We ran r²SCAN on Th2Tl in I4/mcm and found that its area of the smallest commensurate cell on diamond(001) with at most 2% strain is 190 Å² and its in-plane strain ε at the optimal simple epitaxial match with diamond(001) is 18.5 %.

We ran r2SCAN+rVV10 on hexagonal C(0001)/trigonal SrGeTeO₆(0001), lattice match 3 and found that its shortest interatomic distance across the interface is 3.06 angstrom and its interfacial dipole energy is 0.216 eV.

When rock-salt HoAs(100)/tetragonal AlInP₂(001) [zincblende (100)] is calculated with r2SCAN+rVV10, the shortest interatomic distance across the interface is 2.97 angstrom and the interfacial dipole energy is -0.550 eV.

When triclinic CaGe₂O₅(100)/SiO₂(001) (P4₃2₁2) is calculated with r2SCAN+rVV10, the shortest interatomic distance across the interface is 1.64 angstrom.

When rhombohedral CuAlO₂(011̄2)/monoclinic TiS₃(001) is calculated with r2SCAN+rVV10, the work per unit area to separate the interface into two free surfaces is 0.427 J m-2, the shortest interatomic distance across the interface is 2.87 angstrom and the interfacial dipole energy is -0.205 eV.

When L12 NbRh₃(100)/tetragonal Hf₃Si₂(111) is calculated with r2SCAN+rVV10, the work per unit area to separate the interface into two free surfaces is 4.90 J m-2, the shortest interatomic distance across the interface is 2.25 angstrom and the contact potential difference (CPD) is 0.258 eV.

We ran r2SCAN+rVV10 with HSE06 band edges on Ia-3 Mg3P2(110) on R-3m B6P(10-11) and found that its VBO (film − the substrate) is -0.527 eV and its CBO (film − the substrate) is -1.50 eV.

When the BaSi₆/SiGe(100) contact is calculated with r2SCAN with HSE06 band edges, the φ_Bn is 0.982 eV and the φ_Bp is 0.0521 eV.